fluorinated monoclinic HfO$_2$(-111) surface (18.3 F/nm²), surface Hf atom (bonded to 3 O and 4 F, and to N of the adsorbate; 2.2 Å below the adsorbate-free surface's top heavy atom) beside intact adsorbed benzotriazole, coverage 0.76 per nm² by PBEsol ΔSCF on r2SCAN+rVV10 geometries (remark: its lab check passed, but had no case like this; the surface is metastable, as it has a lower form; its calibration, in a metal, may not carry over; a bond of the surface opens; less sure for a transition metal in a compound) => binding energy E$_b$ of the hafnium 4f7/2 level with respect to the vacuum level of the surface without adsorbates (calibrated to one measured line) 23.99 eV